tin(II) oxide (Pnma), on the lattice of PbO; rev-vdW-DF2; Voigt–Reuss–Hill shear modulus 12.20 GPa; modulus of elasticity (Hill average) 29.69 GPa; Poisson's ratio from the Hill-averaged bulk and shear moduli 0.217
Ruddlesden-Popper distrontium titanate (I4/mmm), +0.5% biaxial strain in the (001) plane; DFT-PBEsol (remark: doubtful); electron band mass 0.60 m₀
Ga2Ir3Ti5 (P3m1); rev-vdW-DF2; D(E) averaged from about 0.2 eV below to about 0.2 eV above EF 1.090 states/eV per atom
Al2Ba2O9SnSr (P-3m1), +1.5% biaxial strain in the (0001) plane; DFT-r2SCAN; relative change in the (0001) interplanar spacing -0.960 %
lithium tetrathioantimonate (I4/mmm), at 6 GPa; DFT-PBEsol; average volume per atom 15.6 A^3/atom
CsO2Yb (R-3m); DFT-HSE06 (remark: 4f levels left out); computed minimum direct band gap 4.105 eV; direction-averaged hole mass mh (harmonic mean) 1.053 m₀
Cs4HfO4 (C2/m); DFT-PBEsol; computed minimum direct band gap 0.665 eV
perovskite potassium metatantalate, +2% biaxial strain in the (110) plane, other dimensions held; DFT-r2SCAN; strain energy 14.55 meV/atom; mean in-plane normal stress in the tension-positive convention 9.129 GPa
Nb2Co (P-3m1), -1% biaxial strain in the (0001) plane; DFT-PBEsol; relative change in the (0001) interplanar spacing 1.080 %
Al6AsGa2N4Sb3 (Cm), +4.5% uniaxial strain along [010]; PET-OMAD-S (machine-learned potential); average volume per atom 18.4 A^3/atom
TiNi4Al5 (P4/mmm), +2% biaxial strain in the (001) plane; optB88-vdW; D(E) averaged from about 0.2 eV below to about 0.2 eV above EF 0.489 states/eV per atom
Cd3SnSe4 (I-42m); DFT-r2SCAN; heat of formation -0.57 eV/atom
ordered MgSe0.125Te0.875 (R3m); DFT-r2SCAN; computed minimum direct band gap 2.662 eV
AuScSe2 (P3m1); DFT-r2SCAN; average volume per atom 23.6 A^3/atom
AuTi2V (P4/mmm); DFT-HSE06; average volume per atom 15.7 A^3/atom
CrP8V (C2); PBEsol+DMFT; computed Eg 0.00 eV